Q: What does PBEsol give for tetragonal La-Rh-Au compound LaRhAu$_2$ [I4/mmm, tetragonal]?
A: The elastic constant C$_{13}$ is 100.6 GPa, the elastic constant C$_{33}$ is 178.4 GPa, the elastic constant C$_{44}$ is 49.52 GPa and the ν$_{VRH}$ is 0.373.

Task: estimate the rVV10 result for rhombohedral Pb$_2$SnCl$_6$ (lead tin chloride) [R$\bar{3}$m, rhombohedral].
Answer: elastic constant C$_{13}$ 17.56 GPa, elastic constant C$_{33}$ 18.55 GPa, elastic constant C$_{44}$ 10.66 GPa and ν$_{VRH}$ 0.327